Simulation summary

We ran WC on PdAuIn4 [P4/mmm] and found that its DOS within ~0.2 eV of EF is 0.343 states/eV per atom.
We ran MS-PBEl on Ni6AlSi [P4/mmm] and found that its DOS within ~0.2 eV of EF is 0.554 states/eV per atom, its DOS spin polarization near EF is -65.83 % and its largest local magnetic moment (spin contribution) is 0.246 Bohr magnetons.
When Ca2YS3 [P-3m1] (+3% uniaxial strain along [0001]) is calculated with DFT-PBEsol, the DOS within ~0.2 eV of EF is 0.212 states/eV per atom, the strain energy per atom is 5.694 meV/atom and the uniaxial tensile stress (negative in compression) is 2.888 GPa.
We ran DFT-r2SCAN on ordered Sn0.375Si0.125Ge0.5 [Amm2] (+1% biaxial strain in the (100) plane, other dimensions held) and found that its DOS within ~0.2 eV of EF is 0.054 states/eV per atom, its strain energy per atom is 2.406 meV/atom and its avg. in-plane stress (+ = tension) is 1.367 GPa.
We ran vdW-DF-C09 on NbRuIrMo [Pmmm] and found that its DOS within ~0.2 eV of EF is 1.002 states/eV per atom and its average vF is 5.338 10⁵ m/s.
We ran r²SCAN+SOC on CdZrZn2 [P4/mmm] and found that its DOS within ~0.2 eV of EF is 0.416 states/eV per atom and its average vF is 6.662 10⁵ m/s.
We ran DFT-PBEsol on SrAl2SiSn [P3m1] and found that its DOS within ~0.2 eV of EF is 0.219 states/eV per atom, its Voigt–Reuss–Hill shear modulus is 20.43 GPa, its Hill-averaged Young's modulus is 54.23 GPa, its C11 is 91.17 GPa, its C12 is 45.14 GPa and its C13 is 29.51 GPa.
We ran DFT-PBEsol on CaLa2PtAl3Ge2 [Amm2] and found that its DOS within ~0.2 eV of EF is 0.433 states/eV per atom, its Voigt–Reuss–Hill shear modulus is 48.98 GPa, its Hill-averaged Young's modulus is 121.9 GPa, its polycrystalline Poisson's ratio ν (Hill average) is 0.244, its isotropic aggregate VP is 4.751 km/s and its aggregate shear-wave velocity VS is 2.764 km/s.
When LaNiGa [P4/nmm] is calculated with WC, the DOS within ~0.2 eV of EF is 0.654 states/eV per atom.
When AgSn2 [Fm-3m] (+1.6% biaxial strain in the (111) plane) is calculated with DFT-r2SCAN, the DOS within ~0.2 eV of EF is 0.463 states/eV per atom, the average vF is 10.61 10⁵ m/s and the avg. in-plane stress (+ = tension) is -0.160 GPa.
We ran DFT-HSE06 on ScPdPtZn [F-43m] and found that its DOS within ~0.2 eV of EF is 0.416 states/eV per atom and its average vF is 7.301 10⁵ m/s.
We ran DFT-r2SCAN on BaAg3Ge [I4mm] and found that its DOS within ~0.2 eV of EF is 0.385 states/eV per atom.